First-principles data

Calculations on O interstitial near the amorphous HfO₂/amorphous SiO₂ interface (5.0 Å into the amorphous SiO2 from interface 1, bonded to 1 O + 1 Si at charge 0, bonded to 2 Si at charge -2) with DFT-HSE06 (remark: one site in one model; a metastable level; this method missed its lab check; includes rebonding) yield a vertical defect level above the valence band edge of amorphous HfO₂, charge state -1 to 0 of 0.26 eV, a reorganisation energy released in charge state 0 after vertical charge transition from -1 of 3.27 eV and a mass-weighted structural difference between the equilibrium geometries in charge states 0 and -1 of 5.7 amu^½ Å.